Computed values

Within BEEF-vdW, Y2ZrSb3 (space group I4/mmm) is found to have a density of states within about 0.4 eV of the Fermi level of 0.428 states/eV per atom.

Within DFT-LDA, a neutral missing Au atom (VAu) (site 2 of 3) in SnGa3Au4Ca2 (space group P-4m2) (simulation box of 30 atoms) is found to have a density of states within about 0.4 eV of the Fermi level of 0.436 states/eV per atom.

Within HSE, LaZn2GaGe (space group P4/nmm) is found to have a density of states within about 0.4 eV of the Fermi level of 0.168 states/eV per atom.

Within DFT-LDA, Bi5Y6Te (space group C2/m) is found to have a density of states within about 0.4 eV of the Fermi level of 0.242 states/eV per atom.

Within HSE03, Nb4GeC2Sb (space group P-6m2) is found to have a density of states within about 0.4 eV of the Fermi level of 0.396 states/eV per atom.

Within mBEEF, Ta8SeS3 (space group I4mm) is found to have a density of states within about 0.4 eV of the Fermi level of 0.501 states/eV per atom.

Mo5Ta4 (space group Fmmm) was studied in SCAN+rVV10, where its density of states within about 0.4 eV of the Fermi level equals 0.589 states/eV per atom.

Co substituting for Pt (next to 8 Al, 1 Cu, 4 Ni and 1 Pt) in Pt2Ni3CuAl6 (space group Cm) (1 in 6) was studied in HISS, where its density of states within about 0.4 eV of the Fermi level equals 0.231 states/eV per atom.

Sn substituting for Si in CaLaGaSi (space group Amm2) (1 in 7) was studied in HSE, where its density of states within about 0.4 eV of the Fermi level equals 0.373 states/eV per atom.

Within r2SCAN+rVV10, Li at the Ag position (LiAg) (site 7 of 8) in In3Ag8Au (space group P3m1) (1-in-32 replacement) (remark: doubtful) is found to have a density of states within about 0.4 eV of the Fermi level of 0.236 states/eV per atom.

Within r2SCAN+rVV10, Zn8PtPd25La12 (space group Pm-3m) is found to have a density of states within about 0.4 eV of the Fermi level of 0.381 states/eV per atom.

Within GGA-PBEsol, SnTiScN (space group P63mc) is found to have a density of states within about 0.4 eV of the Fermi level of 0.501 states/eV per atom.

Within HSE, Cl at the S position (ClS) in TiS (space group P63/mmc) (1-in-18 replacement) is found to have a density of states within about 0.4 eV of the Fermi level of 0.395 states/eV per atom.

Within HISS, Pd6Se7Cl (space group P21/m) (intermediate defect pair) is found to have a density of states within about 0.4 eV of the Fermi level of 0.290 states/eV per atom.

ScHfN2 (space group P4/mmm) was studied in r2SCAN+SOC, where its density of states within about 0.4 eV of the Fermi level equals 0.216 states/eV per atom.

Within GGA-PBEsol, Mn at the In position (MnIn) in D019 InTi3 (space group P63/mmc) (1-in-6 replacement) (remark: doubtful: the average over energy may be far from the value at the Fermi level itself, and can even change the other way) is found to have a density of states within about 0.4 eV of the Fermi level of 1.269 states/eV per atom.

Within HSE, a neutral missing As atom (VAs) in Sc3As2Te (space group P63/mmc) (simulation box of 48 atoms) is found to have a density of states within about 0.4 eV of the Fermi level of 0.296 states/eV per atom.

V substituting for Au in AuIn2 (space group Fm-3m) (1 in 8) was studied in MS1, where its density of states within about 0.4 eV of the Fermi level equals 0.443 states/eV per atom, its net spin moment of the cell equals 0.004 μB and its largest spin moment on one atom equals 0.004 μB.

O at the C position (OC) in Ti3SiCN (space group P-3m1) (1-in-8 replacement) was studied in GGA-PBEsol, where its density of states within about 0.4 eV of the Fermi level equals 0.362 states/eV per atom.

Within r²SCAN, InAu5 (space group P4/mmm) is found to have a density of states within about 0.4 eV of the Fermi level of 0.319 states/eV per atom.

Within r2SCAN+rVV10, Fe substituting for Cr in CrCu3Se4 (space group P-43m) (1 in 4) is found to have a density of states within about 0.4 eV of the Fermi level of 0.423 states/eV per atom, a spin polarisation near the Fermi level of 63.82 %, a net spin moment of the cell of 6.034 μB and a largest spin moment on one atom of 3.170 μB.

Nb2CN (space group Cmc21) was studied in HSE03, where its density of states within about 0.4 eV of the Fermi level equals 0.444 states/eV per atom.

Lu at the Mo position (LuMo) (site 1 of 2) in MoN (space group P63/mmc) (6.25% Lu doping) was studied in r²SCAN, where its density of states within about 0.4 eV of the Fermi level equals 0.383 states/eV per atom.

MnWIr6 (space group P-6m2) was studied in WC (remark: not the ground state), where its density of states within about 0.4 eV of the Fermi level equals 0.767 states/eV per atom, its spin polarisation near the Fermi level equals 40.07 % and its largest spin moment on one atom equals 2.696 μB.

Within r2SCAN+rVV10, Pd2Pt9V (space group P4/mmm) is found to have a density of states within about 0.4 eV of the Fermi level of 1.236 states/eV per atom.

Bi at the Sc position (BiSc) (site 2 of 2) in Sc6SiSe3S2 (space group C2/m) (1-in-18 replacement) was studied in HSE, where its density of states within about 0.4 eV of the Fermi level equals 0.343 states/eV per atom.

Zr at the Ca position (ZrCa) in CaC6 (space group P63/mmc) (1-in-8 replacement) was studied in r2SCAN+SOC, where its density of states within about 0.4 eV of the Fermi level equals 0.176 states/eV per atom.

Within HSE, Ni3Ti3HfSi5 (space group Pm) is found to have a density of states within about 0.4 eV of the Fermi level of 0.467 states/eV per atom.

A neutral missing Pd atom (VPd) (12-fold site) in SnPd5Si (space group P4/mmm) (simulation box of 28 atoms) was studied in GGA-PBEsol, where its density of states within about 0.4 eV of the Fermi level equals 0.245 states/eV per atom.

Y2MgCa (space group P4mm) was studied in HSE, where its density of states within about 0.4 eV of the Fermi level equals 1.133 states/eV per atom.

Al6IrCuCo6Ag2 (space group I4mm) was studied in DFT-LDA, where its density of states within about 0.4 eV of the Fermi level equals 0.888 states/eV per atom, its spin polarisation near the Fermi level equals -43.54 % and its largest spin moment on one atom equals 1.490 μB.

Within r²SCAN, a neutral Pt-on-Sn antisite in La2Pt3Sn (space group P63/mmc) (36-atom cell) is found to have a density of states within about 0.4 eV of the Fermi level of 0.662 states/eV per atom.